Computed values

Task: estimate the DD-PBE0 on r2SCAN geometries result for an extra Zn atom in amorphous SiBCN with 8% H (charge 0, mean over cells) (remark: not checked against measurements; the glass is a bond-switching model; the guest binds to a flaw of the glass in some cells).
Answer: diffusion barrier for 10 Å of travel starting at the global-minimum site 3.36 eV